Simulation summary

Q: What does transition-state theory on HSE06-D3(BJ)//r2SCAN+rVV10 give for the reaction O-H* + TaCl5 → O-TaCl4* + HCl (first ligand exchange) on hydroxylated monoclinic HfO2(-111), with 2.3 terminal OH and 2.3 bridging OH per nm² (1.31 nm² cell) (remark: r2SCAN+rVV10 missed its lab check on barriers; other bonds change too; the products lie above the transition state; the saddle may be that of another motion)?
A: The log10 of the rate constant of crossing the barrier in s⁻¹ (from the adsorbed state, 100 °C) is -2.9, the log10 of the rate constant of crossing the barrier in s⁻¹ (from the adsorbed state, 200 °C) is 0.6, the log10 of the rate constant of crossing the barrier in s⁻¹ (from the adsorbed state, 300 °C) is 2.8 and the log10 of the rate constant of crossing the barrier in s⁻¹ (from the adsorbed state, 400 °C) is 4.4.

Task: estimate the transition-state theory on ωB97M-V//r2SCAN+rVV10 with a CCSD(T) cluster correction result for the etch step (*O)3Si(OH) + HF(g) + H2O(g) → (*O)3SiF + H2O(g) + H2O(g) (HF replacing OH, with H2O as the proton's relay) on OH-terminated a-SiO2, 4.1 OH/nm² (four-coordinate silicon site, initial bond distances to oxygen 1.60, 1.63, 1.64 and 1.64 Å, 1.45 nm² cell) (remark: r2SCAN+rVV10 missed its lab check on barriers; one patch of a glass that a learned potential made; one site of one small amorphous model; the products lie above the transition state; the surface is metastable, as it has a lower form).
Answer: log10 of the rate constant of crossing the barrier in s⁻¹ (from the adsorbed state, 25 °C) -2.4, log10 of the rate constant of crossing the barrier in s⁻¹ (from the adsorbed state, 250 °C) 3.8 and log10 of the rate constant of crossing the barrier in s⁻¹ (from the adsorbed state, 600 °C) 7.2

Task: estimate the transition-state theory on rev-vdW-DF2//r2SCAN+rVV10 result for the reaction CH3* + H* → CH4(g) (recombinative desorption) at two bonded surface atoms (Ga-CH3 and N-H) on otherwise clean GaN(10-10) surface (1.32 nm² simulation cell) (remark: r2SCAN+rVV10 missed its lab check on barriers).
Answer: log10 of the rate constant of crossing the barrier in s⁻¹ (700 °C) 1.3, log10 of the rate constant of crossing the barrier in s⁻¹ (900 °C) 3.3 and log10 of the rate constant of crossing the barrier in s⁻¹ (1100 °C) 4.7

Q: What does transition-state theory on r2SCAN+rVV10 give for the etch step *WBr + *Br → WBr2(g) (the W is an adatom, and takes Br from the terrace) on W(110) bearing 3.5 terrace Br per nm² (in-plane supercell area: 1.13 nm2) (remark: not checked against measurements; a higher saddle may lie on the way; the products lie above the transition state)?
A: The log10 of the rate constant of crossing the barrier in s⁻¹ (25 °C) is 4.4, the log10 of the rate constant of crossing the barrier in s⁻¹ (250 °C) is 8.0 and the log10 of the rate constant of crossing the barrier in s⁻¹ (600 °C) is 9.9.

Q: What does transition-state theory on HSE06-D3(BJ)//r2SCAN+rVV10 with a ωB97M-V cluster correction give for the reaction CH3* + H* → CH4(g) (recombinative desorption) at two neighbouring rebonded atoms at a step's foot (Si-CH3 and Si-H) on otherwise Cl-covered Si(001)-2×1 with rebonded SB steps (4.73 nm² cell) (remark: r2SCAN+rVV10 missed its lab check on barriers; a state with two lone dangling bonds may have a lower, spin-polarized form)?
A: The log10 of the rate constant of crossing the barrier in s⁻¹ (400 °C) is -10.8, the log10 of the rate constant of crossing the barrier in s⁻¹ (600 °C) is -5.3, the log10 of the rate constant of crossing the barrier in s⁻¹ (800 °C) is -1.8 and the log10 of the rate constant of crossing the barrier in s⁻¹ (1000 °C) is 0.6.

Task: estimate the transition-state theory on HSE06-D3(BJ)//r2SCAN+rVV10 result for the reaction CH3* + H* → CH4(g) (recombinative desorption) at the two atoms of the upper terrace's last dimer (Ge-CH3 and Ge-H) on otherwise hydrogen-covered silicon (001)-(2×1) surface with SB steps in the rebonded configuration (4.73 nm² simulation cell) (remark: r2SCAN+rVV10 missed its lab check on barriers).
Answer: log10 of the rate constant of crossing the barrier in s⁻¹ (400 °C) -4.1, log10 of the rate constant of crossing the barrier in s⁻¹ (600 °C) -0.1, log10 of the rate constant of crossing the barrier in s⁻¹ (800 °C) 2.5 and log10 of the rate constant of crossing the barrier in s⁻¹ (1000 °C) 4.2

Task: estimate the transition-state theory on r2SCAN+rVV10 result for the reaction ZrCl4 → ZrCl3* + Cl* (dissociative adsorption) on bare TiN film surface, (100) orientation (1.16 nm² simulation cell) (remark: this method missed its lab check on barriers).
Answer: log10 of the rate constant of crossing the barrier in s⁻¹ (from the adsorbed state, 100 °C) -6.9, log10 of the rate constant of crossing the barrier in s⁻¹ (from the adsorbed state, 200 °C) -2.6, log10 of the rate constant of crossing the barrier in s⁻¹ (from the adsorbed state, 300 °C) 0.2 and log10 of the rate constant of crossing the barrier in s⁻¹ (from the adsorbed state, 400 °C) 2.1

Q: What does transition-state theory on r2SCAN+rVV10 give for the reaction O-H* + O-GaMe2* → (O)2GaMe* + CH4 (later ligand exchange; following O-H* + GaMe3 → O-GaMe2* + CH4; the grafted Ga is bonded to one O and one OH of the surface) on hydroxyl-terminated α-Al2O3(0001), 15.3 bridging OH per nm² (1.37 nm² simulation cell) (remark: this method missed its lab check on barriers)?
A: The log10 of the rate constant of crossing the barrier in s⁻¹ (100 °C) is -2.8, the log10 of the rate constant of crossing the barrier in s⁻¹ (200 °C) is 0.7, the log10 of the rate constant of crossing the barrier in s⁻¹ (300 °C) is 2.9 and the log10 of the rate constant of crossing the barrier in s⁻¹ (400 °C) is 4.4.

Task: estimate the transition-state theory on rev-vdW-DF2//r2SCAN+rVV10 result for the reaction H2S → SH* + H* (dissociative adsorption) on 0.5 ML O/Mo(110) in the (2×1) phase with O in threefold hollows (1.12 nm² simulation cell) (remark: r2SCAN+rVV10 missed its lab check on barriers).
Answer: log10 of the rate constant of crossing the barrier in s⁻¹ (from the adsorbed state, 100 °C) 10.9, log10 of the rate constant of crossing the barrier in s⁻¹ (from the adsorbed state, 200 °C) 11.2, log10 of the rate constant of crossing the barrier in s⁻¹ (from the adsorbed state, 300 °C) 11.4 and log10 of the rate constant of crossing the barrier in s⁻¹ (from the adsorbed state, 400 °C) 11.6

Q: What does transition-state theory on HSE06-D3(BJ)//r2SCAN+rVV10 give for the reaction SiH3* → SiH2* + H* (decomposition of an adsorbed fragment; the group's H moves to a surface Ge atom that is bonded to its site, and its Si atom bonds to a surface Ge atom that is bonded to its site) at neighbouring atoms of two dimers in one row (Ge-SiH3 and Ge-H) on otherwise adsorbate-free Ge(001)-(2×1) (2.56 nm² simulation cell) (remark: r2SCAN+rVV10 missed its lab check on barriers; a state with two lone dangling bonds may have a lower, spin-polarized form)?
A: The log10 of the rate constant of crossing the barrier in s⁻¹ (300 °C) is 7.0, the log10 of the rate constant of crossing the barrier in s⁻¹ (400 °C) is 7.7 and the log10 of the rate constant of crossing the barrier in s⁻¹ (500 °C) is 8.3.

Task: estimate the transition-state theory on rev-vdW-DF2//r2SCAN+rVV10 result for the reaction HfCl4 → HfCl3* + Cl* (dissociative adsorption) on bare Cu(111) (0.88 nm² cell) (remark: r2SCAN+rVV10 missed its lab check on barriers).
Answer: log10 of the rate constant of crossing the barrier in s⁻¹ (from the adsorbed state, 100 °C) 11.8 and log10 of the rate constant of crossing the barrier in s⁻¹ (from the adsorbed state, 200 °C) 12.1

Q: What does transition-state theory on rev-vdW-DF2//r2SCAN+rVV10 give for the reaction SiMe3* → SiMe2* + Me* (further dissociation; following SiMe3(NMe2) → SiMe3* + NMe2*; the grafted Si is bonded to one Ir of the surface) on bare Ir(111) surface (1.02 nm² simulation cell) (remark: not checked against measurements)?
A: The log10 of the rate constant of crossing the barrier in s⁻¹ (from the start of the path, 100 °C) is 6.7, the log10 of the rate constant of crossing the barrier in s⁻¹ (from the start of the path, 200 °C) is 7.8, the log10 of the rate constant of crossing the barrier in s⁻¹ (from the start of the path, 300 °C) is 8.6 and the log10 of the rate constant of crossing the barrier in s⁻¹ (from the start of the path, 400 °C) is 9.1.

Task: estimate the transition-state theory on ωB97M-V//r2SCAN+rVV10 result for the reaction C2H5* + H* → C2H6(g) (recombinative desorption) at two bonded surface atoms (Al-C2H5 and N-H) on otherwise clean AlN(10-10) surface (1.23 nm² simulation cell) (remark: r2SCAN+rVV10 missed its lab check on barriers).
Answer: log10 of the rate constant of crossing the barrier in s⁻¹ (1100 °C) 6.2, log10 of the rate constant of crossing the barrier in s⁻¹ (1350 °C) 7.3 and log10 of the rate constant of crossing the barrier in s⁻¹ (1600 °C) 8.1

Task: estimate the transition-state theory on RPBE//r2SCAN+rVV10 result for the reaction N-H* + N-HfCl3* → (N)2HfCl2* + HCl (later ligand exchange; following N-H* + HfCl4 → N-HfCl3* + HCl; the grafted Hf is bonded to one N and three NH2 of the surface) on β-Si3N4(0001) substrate with reactive-site densities of 6.0 NH2/nm² and 6.0 NH/nm² (1.50 nm² simulation cell) (remark: r2SCAN+rVV10 missed its lab check on barriers; the products lie above the transition state).
Answer: log10 of the rate constant of crossing the barrier in s⁻¹ (100 °C) 2.8, log10 of the rate constant of crossing the barrier in s⁻¹ (200 °C) 5.2, log10 of the rate constant of crossing the barrier in s⁻¹ (300 °C) 6.8 and log10 of the rate constant of crossing the barrier in s⁻¹ (400 °C) 7.9

Task: estimate the transition-state theory on r2SCAN+rVV10 result for the reaction Si (adatom) + Ga (top layer) → Si (top layer) + Ga (adatom) (an adatom's exchange into the top layer) on bare GaP(110) surface (1.25 nm² simulation cell) (remark: not checked against measurements).
Answer: log10 of the rate constant of crossing the barrier in s⁻¹ (400 °C) 6.8, log10 of the rate constant of crossing the barrier in s⁻¹ (550 °C) 7.9 and log10 of the rate constant of crossing the barrier in s⁻¹ (700 °C) 8.7

Q: What does transition-state theory on rev-vdW-DF2//r2SCAN+rVV10 give for the reaction Ge2H6(g) → GeH3* + GeH3* (dissociative adsorption) at the two atoms of one dimer (bare Si and bare Si) on hydrogen-covered Si(001)-(2×1) surface, apart from the reaction site, with one arsenic atom directly underneath that site (2.36 nm² simulation cell) (remark: r2SCAN+rVV10 missed its lab check on barriers)?
A: The log10 of the rate constant of crossing the barrier in s⁻¹ (from the adsorbed state, 800 °C) is 9.6 and the log10 of the rate constant of crossing the barrier in s⁻¹ (from the adsorbed state, 1000 °C) is 10.1.

Q: What does transition-state theory on rev-vdW-DF2//r2SCAN+rVV10 give for the etch step *ReO + *O → ReO2(g) (the Re is an adatom, and takes O from the terrace) on Re(0001) bearing 8.6 terrace O per nm² (in-plane supercell area: 1.05 nm2) (remark: not checked against measurements; the products lie above the transition state)?
A: The log10 of the rate constant of crossing the barrier in s⁻¹ (25 °C) is -1.9, the log10 of the rate constant of crossing the barrier in s⁻¹ (250 °C) is 4.3 and the log10 of the rate constant of crossing the barrier in s⁻¹ (600 °C) is 7.6.

Task: estimate the transition-state theory on RPBE//r2SCAN+rVV10 result for the reaction Ga (second layer) + Si (top layer) → Ga (top layer) + Si (second layer) (direct exchange between the top two layers; the two bonded atoms swap places directly, with no adatom or vacancy to help) on clean Si(001)-2×1 with −3.0% in-plane biaxial strain (2.22 nm² simulation cell) (remark: not checked against measurements).
Answer: log10 of the rate constant of crossing the barrier in s⁻¹ (from an intermediate, 400 °C) 8.5, log10 of the rate constant of crossing the barrier in s⁻¹ (from an intermediate, 600 °C) 9.6, log10 of the rate constant of crossing the barrier in s⁻¹ (from an intermediate, 800 °C) 10.3 and log10 of the rate constant of crossing the barrier in s⁻¹ (from an intermediate, 1000 °C) 10.8

Task: estimate the transition-state theory on ωB97M-V//r2SCAN+rVV10 result for the reaction O-H* + TiCl4 → O-TiCl3* + HCl (first ligand exchange) on hydroxylated wurtzite ZnO(10-10), with 3.0 terminal OH, 3.0 bridging OH and 3.0 H2O per nm² (1.34 nm² simulation cell) (remark: r2SCAN+rVV10 missed its lab check on barriers; a lower path may exist; other bonds change too).
Answer: log10 of the rate constant of crossing the barrier in s⁻¹ (from the adsorbed state, 100 °C) 0.7, log10 of the rate constant of crossing the barrier in s⁻¹ (from the adsorbed state, 200 °C) 3.3, log10 of the rate constant of crossing the barrier in s⁻¹ (from the adsorbed state, 300 °C) 5.0 and log10 of the rate constant of crossing the barrier in s⁻¹ (from the adsorbed state, 400 °C) 6.2